{"formula": "baddeleyite-type HfO₂", "case": "niobium dopant on a hafnium site neighboring the oxygen vacancy, charge -2, spin 1/2, on the O site with 4 Hf at a mean 2.20 Å, about C1 symmetry, nucleus: O with 2 Hf at 2.01 to 2.02 Å and 1 Nb at 2.08 Å, 2.08 Å from the atom with the most spin", "xc": "r2SCAN on HSE06 geometries", "remark": "the sign means little, as η is near 1", "quadrupole coupling eQVzz/h of ¹⁷O [MHz]": -0.95}
{"formula": "corundum (Al₂O₃)", "case": "magnesium dopant on an aluminum site neighboring a zinc dopant on an aluminum site, charge +1, spin 3/2, about C1 symmetry, nucleus: O with 3 Al at 1.88 to 2.05 Å, 6.18 Å from the atom with the most spin", "xc": "r2SCAN on HSE06 geometries", "quadrupole coupling eQVzz/h of ¹⁷O [MHz]": -9.06, "net spin on the atom (in its Voronoi cell) [electrons]": 0.546}
{"formula": "monoclinic ZrO₂", "case": "titanium dopant on a zirconium site neighboring interstitial fluorine, charge -2, spin 1/2, about C1 symmetry, nucleus: O with 1 Ti at 2.00 Å and 2 Zr at 2.03 to 2.04 Å, 2.0 Å from the atom with the most spin", "xc": "r2SCAN on HSE06 geometries", "quadrupole coupling eQVzz/h of ¹⁷O [MHz]": 1.80, "net spin on the atom (in its Voronoi cell) [electrons]": 0.017}
{"formula": "rock-salt MgO", "case": "boron dopant on a magnesium site neighboring the magnesium vacancy, charge 0, spin 1/2, about Cs symmetry, nucleus: O with 6 Mg at 2.08 to 2.14 Å, 2.95 Å from the atom with the most spin, mean of 2 alike", "xc": "r2SCAN on HSE06 geometries", "remark": "HSE06, which gave the structure, may spread the hole too far", "quadrupole coupling eQVzz/h of ¹⁷O [MHz]": -0.84, "net spin on the atom (in its Voronoi cell) [electrons]": 0.040}
{"formula": "α-quartz SiO2", "sg": "P3221", "case": "Tc on Si's site, charge +1, spin 1, about C2 symmetry, nucleus: O with 1 Si at 1.67 Å and 1 Tc at 1.80 Å, 1.8 Å from the atom with the most spin, mean of 2 alike", "xc": "r2SCAN on HSE06 geometries", "quadrupole coupling eQVzz/h of ¹⁷O [MHz]": -5.25, "net spin on the atom (in its Voronoi cell) [electrons]": 0.158}
{"formula": "rutile TiO2", "sg": "P42/mnm", "case": "Mg on Ti's site next to interstitial H, charge 0, spin 1/2, about C1 symmetry, nucleus: O with 3 Ti at 1.93 to 1.98 Å, 2.69 Å from the atom with the most spin", "xc": "r2SCAN on HSE06 geometries", "remark": "this charge is never the stable one", "quadrupole coupling eQVzz/h of ¹⁷O [MHz]": 1.31, "net spin on the atom (in its Voronoi cell) [electrons]": 0.029}
{"formula": "beta-Ga₂O₃", "sg": "C2/m, monoclinic", "case": "zinc dopant on a gallium site neighboring a zinc dopant on a gallium site, charge -1, spin 1/2, on the Ga site with 4 O at a mean 1.84 Å and the Ga site with 4 O at a mean 1.84 Å, about Cs symmetry, nucleus: O with 3 Ga at 1.85 to 1.99 Å, 2.55 Å from the atom with the most spin", "xc": "r2SCAN on HSE06 geometries", "quadrupole coupling eQVzz/h of ¹⁷O [MHz]": 3.70, "net spin on the atom (in its Voronoi cell) [electrons]": 0.119}
{"formula": "HfSiO₄", "sg": "I4₁/amd, tetragonal", "case": "phosphorus dopant on a silicon site neighboring a titanium dopant on a hafnium site, charge 0, spin 1/2, about C2v symmetry, nucleus: O with 1 Si at 1.63 Å, 1 Ti at 2.10 Å and 1 Hf at 2.25 Å, 2.1 Å from the atom with the most spin, mean of 2 alike", "xc": "r2SCAN on HSE06 geometries", "quadrupole coupling eQVzz/h of ¹⁷O [MHz]": -3.07, "net spin on the atom (in its Voronoi cell) [electrons]": -0.004}
{"formula": "HfZrO4", "sg": "Pc", "case": "Al on Hf's site next to W on Hf's site, polar orthorhombic phase, Hf and Zr in alternate (001) planes, charge -2, spin 3/2, about C1 symmetry, nucleus: O with 2 Zr at 2.01 to 2.14 Å and 1 W at 2.07 Å, 2.07 Å from the atom with the most spin", "xc": "PBEsol on HSE06 geometries", "remark": "the sign means little, as η is near 1", "quadrupole coupling eQVzz/h of ¹⁷O [MHz]": -2.13}